DFT (PBEsol) predicts that ordered Sn0.2Si0.4Ge0.4 (Cm) has an enthalpy of mixing ΔH_mix from the C2/m end members SnGe4 and SnSi4 of 12.02 meV atom⁻¹.